First-principles data

Task: estimate the DFT-r2SCAN result for Na diffusing by the vacancy mechanism in niobium (Im-3m) (substituting for Nb, as a complex with a vacant Nb site) (remark: this method missed its lab check on differences between solutes).
Answer: activation energy of diffusion with equilibrium vacancies 2.95 eV and activation energy of diffusion at a fixed vacancy concentration 0.17 eV